crystal; space group; case; functional; result
Ag₇Cu₃ intermetallic; R3̄m; Vac_Cu× (12-fold site), supercell size: 40 atoms; DFT (r2SCAN); "average nearest-neighbor outward relaxation at the defect site -0.044 Å; largest host-atom relaxation distance 0.114 Å"
manganese iron arsenide (MnFeAs); F4̄3m; -; PET-OMat-S (machine-learned potential); formation energy per atom -0.15 eV per atom
Ti₃Ni₄ intermetallic; R3̄; -; DFT-PBEsol; density of states within about 0.4 eV of the Fermi energy 0.882 states/eV per atom
Ti3Co2Ni2Zn; Cm; -; hybrid DFT (HSE06); computed band gap 0.00 eV
cesium calcium iodide (Cs₂CaI₄); I4/mmm; -; hybrid DFT (HSE06); "cell length a 6.167 Å; cell parameter along the c axis 19.34 Å; mass per unit volume 3.673 g/cm3; average nearest-neighbor distance 3.309 Å; average I nearest-neighbor distance 3.103 Å"
palladium niobium selenide (PdNb₂Se₆); C2/m; -; r2SCAN+D3(BJ); density of states within about 0.4 eV of the Fermi energy 0.186 states/eV per atom
WPt₂ intermetallic; Immm; Ca_Pt, Ca doping level: 5.56%; DFT-PBEsol; density of states within about 0.4 eV of the Fermi energy 0.581 states/eV per atom
titanium tungsten cobalt germanide (Ti₂WCo₃Ge₃); Amm2; -; DFT-PBEsol; "cell length a 3.668 Å; lattice constant b 10.46 Å; cell parameter along the c axis 6.182 Å; mass per unit volume 9.437 g/cm3; average nearest-neighbor distance 2.419 Å; mean Ge–neighbor distance (9 nearest neighbors) 2.487 Å"
BaLaNiRuO6; I-4; (100) surface, 5.5 Å film; DFT-PBEsol; IP 4.07 eV
Ru₄Rh intermetallic; P3̄m1; Au_Ru (site 4 of 4), Au doping level: 4.17%; hybrid DFT (HSE06); density of states within about 0.4 eV of the Fermi energy 0.705 states/eV per atom
chalcopyrite silver gallium sulfide; -; (110) surface plane, 4.0-Å-thick slab; DFT (LDA); E_vac − E_CBM 4.08 eV
Fe₂PtAu intermetallic; -; (110) film, roughly 8 angstroms thick; DFT-PBEsol; "cell length a 3.833 Å; lattice constant b 7.570 Å; average nearest-neighbor distance 2.620 Å; distance between the outermost atomic planes 6.015 Å"